Calculated properties

[r2SCAN] CoNiPd14 (Amm2): net magnetization = 0.41 T, spin polarisation P(E_F) = -74 %
[r2SCAN] FrNH₂ (#11): mean Bader effective charge Q_B of Fr = 0.83 e, mean Bader effective charge Q_B of N = -1.34 e, mean Bader effective charge Q_B of H = 0.25 e
[HSE06] Cs2KTaTe4 (I-42m): calculated minimum direct band gap = 2.07 eV, calculated E_gap with SO coupling = 1.91 eV, calculated SOC-corrected minimum direct gap = 1.91 eV
[r2SCAN] RhCu (Pmmn): average volume per atom = 12.8 Å3/atom
[r2SCAN] CaIrCu (Imma): imaginary part of the interband dielectric function at 3 eV = 11, imaginary part of the interband dielectric function at 5 eV = 5.7
[r2SCAN] BaCoCm₂S₅ (#140): electric field gradient V_zz at Ba = -3.59 ×10²¹ V/m², barium electric field gradient (EFG) asymmetry parameter = 0.00, unsigned quadrupole coupling constant (QCC) of Ba = 20.5 MHz, position of the highest-frequency peak in the barium NQR spectrum = 10.3 MHz, electric field gradient V_zz at Co = -4.34 ×10²¹ V/m², cobalt electric field gradient (EFG) asymmetry parameter = 0.00
[r²SCAN shifted to the HSE06 gap + spin-orbit coupling] calcium lead tin bromide (CaPb₂SnBr₈) (#10): n at 589 nm along the indicatrix axis 40° from the crystallographic c axis = 2.31, real part of the refractive index for E ∥ b at 589 nm = 2.32, refractive index at 589 nm in a direction 40° from the a axis = 2.36
[r2SCAN] Zr-In compound Zr₃In₇ (#12): resistivity–mean free path product along the worst axis = 24.7 ×10⁻¹⁶ Ω m²